When a C atom (bonded to 3 H and O; one of 4 alike) of intact adsorbed Hf(OMe)4 on amorphous Al₂O₃ with 7.2 OH groups/nm² (coverage 0.90 per nm²) is calculated with r2SCAN ΔSCF on r2SCAN+rVV10 geometries (remark: not checked against measurements; one small patch, and a learned potential made the glass; the surface is metastable, as it has a lower form; partly dissociated, with a bond stretched by over 18%; a bond of the surface opens), the core-level C 1s binding-energy shift (relative to C bonded to 3 H and O in gaseous Hf(OMe)4) is -0.63 eV, the initial-state part of the C 1s shift (relative to C bonded to 3 H and O in gaseous Hf(OMe)4) is 0.20 eV and the final-state (screening) part of the C 1s shift (relative to C bonded to 3 H and O in gaseous Hf(OMe)4) is -0.83 eV.
We ran PBEsol on HSE06 geometries on the model's 63 O atoms bonded to two Ge in the amorphous GeO2 in a stack of GeO₂ on (111)-oriented Ge (remark: atoms' shifts narrowly missed their lab check; one small model of the interface) and found that its mean initial-state O 1s binding-energy shift (relative to the mean line inside the amorphous GeO2) is -0.04 eV, its lowest initial-state O 1s binding-energy shift (relative to the mean line inside the amorphous GeO2) is -0.49 eV and its highest initial-state O 1s binding-energy shift (relative to the mean line inside the amorphous GeO2) is 0.35 eV.
When a germanium dopant on a titanium site in TiSi₂ (titanium disilicide) in Fddd is calculated with r2SCAN (remark: not checked against measurements), the solution energy (against bulk Ge and bulk Ti) is 5.08 eV.
We ran r2SCAN+rVV10 on m-phase Hf₀.₅Zr₀.₅O₂ (P21/c) with a titanium content of 6.25% of all cations (clamped to the polar phase's (001) plane at -3% biaxial strain, in its own lowest orientation, one quasi-random Hf15Zr15Ti2O64 cell) and found that its effective coordination number of O is 3.3 and its mean bond length of O is 2.096 Å.
When the reaction SiH2OH* → SiHOH* + H* on Si-terminated tetragonal WSi2(112) is calculated with harmonic transition-state theory on optB88-vdW//rev-vdW-DF2 (remark: the same calculation in rev-vdW-DF2 missed its lab check on barriers), the log10 of the forward rate constant in s⁻¹ (200 °C) is 6.9, the log10 of the forward rate constant in s⁻¹ (300 °C) is 8.0, the log10 of the forward rate constant in s⁻¹ (400 °C) is 8.8 and the log10 of the backward rate constant in s⁻¹ (300 °C, per site at unit coverages) is 4.9.
We ran r2SCAN+rVV10//rev-vdW-DF2 on the elementary step HfHNCl* → HfNCl* + H* at the Hf/N-terminated (100) surface of HfN (remark: this method puts whole depositions too far uphill; the program warned about an electronic state) and found that its reaction energy (each species adsorbed separately) is 0.57 eV.
We ran LAK on r2SCAN geometries on an O atom (bonded to 1 Ga and 3 Zn at 1.90 to 2.08 Å) in amorphous GaZnO_x (Ga/Zn = 2/1) (defect-free, quenched sample 2) (remark: such values missed their lab check; a learned potential made the glass; the sign means little, as η is near 1) and found that its quadrupole coupling C_Q of ¹⁷O is -2.47 MHz.
When a pair of neutral Be and In atoms in vacuum (lowest electronic state found, positive if the In end is positive) is calculated with scalar-relativistic r2SCAN, the dipole moment (0.4 Å apart) is -0.43 D, the dipole moment (0.45 Å apart) is -0.59 D, the dipole moment (0.5 Å apart) is -0.87 D, the dipole moment (0.6 Å apart) is -1.27 D, the dipole moment (0.7 Å apart) is -0.50 D and the dipole moment (0.8 Å apart) is 0.04 D.
We ran r2SCAN+rVV10 on one Ru atom on free-standing monolayer h-BN with a six-atom hole (one ring) whose 6 rim atoms each carry one H (remark: not checked against measurements; a lower site may be missing; the atom pulls one of the sheet's from its place; a trap on the path costs more to leave; leaving the opening costs more) and found that its barrier to pass through the sheet from where it lands is 0.38 eV.
We ran HSE06 on Ni on In's site in bixbyite In2O3 in Ia-3 (charge -1, spin 1, on the In site with 6 O at a mean 2.18 Å, about S6 symmetry, nucleus: In with 6 O at 2.15 to 2.23 Å, 3.3 Å from the atom with the most spin, mean of 6 alike) and found that its quadrupole coupling eQVzz/h of ¹¹⁵In is -99.8 MHz, its field-gradient asymmetry η is 0.82, its net spin on the atom (in its Voronoi cell) is 0.000 electrons and its net s spin on the atom (in its PAW sphere) is -0.001 electrons.
When the gas-phase reaction GeCl4(py) → GeCl4 + pyridine (py: pyridine) is calculated with r2SCAN-D4//PBE0-D3(BJ) (remark: not checked against measurements), the bond dissociation enthalpy at 298 K is 15.5 kJ/mol.
We ran scalar-relativistic MP2 on a pair of neutral Cl and Lu atoms in vacuum (lowest electronic state found, head-on collision, by centre-of-mass energy) (remark: not checked against measurements; less sure, as one determinant describes the pair poorly) and found that its distance of closest approach (at 100 eV) is 1.051 Å.
When the complex formed by a germanium dopant on a silicon site and an oxygen self-interstitial in quartz (silica) in P3₂21 (charge +1, spin 1/2, about C1 symmetry, nucleus: O with 2 Si at 1.59 to 1.63 Å, 3.17 Å from the atom with the most spin) is calculated with r2SCAN on HSE06 geometries (remark: in a test radical the isotropic part was over 25% off the all-electron value), the isotropic ¹⁷O hyperfine coupling a is -8.98 MHz and the axial ¹⁷O hyperfine coupling b (A∥ = a + 2b) is -5.68 MHz.
We ran harmonic transition-state theory on optB88-vdW//rev-vdW-DF2 on breakdown of CH₃C already adsorbed on Al-terminated Al₃Ta(110) into CH₃* and adsorbed C (remark: the same calculation in rev-vdW-DF2 missed its lab check on barriers; a lower minimum than the products' lies just after the saddle) and found that its log10 of the backward rate constant in s⁻¹ (300 °C, per site at unit coverages) is 1.7.
When interstitial H at the coincidence interface of tetragonal MoSi2(110) with two sheets of graphene (one solute atom per 0.71 nm², matched at 4:13 surface cells, rotated by 13.9°, graphene strained by 2.1% and 1.8%) is calculated with rev-vdW-DF2 (remark: not checked against measurements; an idealized interface, with no sites tried inside the graphene), the segregation energy from an interstitial site in bulk MoSi2 (negative if bound) (most stable site) is -1.23 eV.
We ran r2SCAN on He_i at the I2 fault lying in the (0001) plane in Zr (zirconium) in P6₃/mmc and found that its distance from He to its nearest atom (on the lowest site in the fault) is 2.188 Å, its distance from He to its nearest atom (far from the fault) is 2.031 Å and its relaxation volume (far from the fault) is 7.5 Å³.
When the gas-phase reaction InH2(OMe) → InH2 + OMe is calculated with a collision-limit estimate on ωB97M-V//PBE0-D3(BJ) (remark: not checked against measurements), the log10 of an upper bound on the high-pressure rate constant in s⁻¹ (200 °C) is -17.8, the log10 of an upper bound on the high-pressure rate constant in s⁻¹ (300 °C) is -11.6 and the log10 of an upper bound on the high-pressure rate constant in s⁻¹ (400 °C) is -7.3.
We ran r2SCAN with semicore states on an O atom (bonded to 3 In and 1 Zn at 1.96 to 2.26 Å) in amorphous In-Ga-Zn oxide (In:Ga:Zn = 3:1:1) (defect-free, quenched sample 1) (remark: such values missed their lab check; a learned potential made the glass) and found that its quadrupole coupling C_Q of ¹⁷O is -2.32 MHz.
We ran rev-vdW-DF2 on CH3CO adsorbed on Co/Si-terminated CoSi2(110) (remark: this method missed its lab check) and found that its formation energy (against CH4(g), H2O(g) and H2(g)) is 1.46 eV.
We ran r2SCAN-D4//PBE0-D3(BJ) on the gas-phase reaction Bi(NEt2)3 → BiH(NEt2)2 + EtN=CHMe (remark: not checked against measurements) and found that its activation enthalpy at 298 K (one step) is 189.1 kJ/mol.
When D019 Ir₃W (r2SCAN structure) is calculated with LAK, the product ρλ of resistivity and mean free path (constant mean free path, along a) is 12.1 ×10⁻¹⁶ Ω m², the product ρλ of resistivity and mean free path (constant mean free path, along c) is 8.89 ×10⁻¹⁶ Ω m² and the product ρλ of resistivity and mean free path (constant mean free path, from the conductivity's mean over directions) is 10.8 ×10⁻¹⁶ Ω m².
When a Zn atom (bonded to 3 O; to 4 O without the defect; 2.31 Å from the defect) at an O vacancy holding one H (charge -1; as H on metal; the missing O was bonded to 1 In, 1 Ga and 2 Zn; nearest metals Zn at 2.0 Å, In at 2.1 Å, Zn at 2.3 Å, Ga at 2.4 Å and Zn at 2.9 Å) in a-InGaZnO (In:Ga:Zn = 5:1:6) is calculated with r2SCAN (remark: not checked against measurements; a learned potential made the glass; it may ionize in a larger cell; metals trap two of the electrons, and in HSE06 such forms are almost never as stable as charge +1; without the cell's charged background, about 0.2 eV higher per unit of positive charge; with the core hole its sign may differ), the initial-state Zn 1s binding-energy shift (relative to its element's mean in the defect-free film) is 0.66 eV and the initial-state Zn 1s binding-energy shift (relative to the same atom without the defect) is 0.80 eV.
When a ruthenium dopant on a zirconium site in baddeleyite (zirconium dioxide) (net spin 2 μB at charge 0 and 1 μB at charge -1) is calculated with HISS (remark: such barriers missed their lab check, and real ones can be far lower), the classical capture barrier from the configuration-coordinate curves (electron capture at charge 0) is 1.13 eV and the Marcus capture barrier (electron capture at charge 0) is 1.12 eV.
When an O atom (bonded to C; O-C 1.16 Å; one of 2 alike) of gaseous dicobalt octacarbonyl (Co2(CO)8) (isolated molecule) is calculated with RPBE ΔSCF on r2SCAN+rVV10 geometries, the core-level O 1s binding energy (from the vacuum level, calibrated to one measured line) is 538.62 eV and the core-level O 1s binding-energy shift (relative to O bonded to 2 H in gaseous H2O) is -1.28 eV.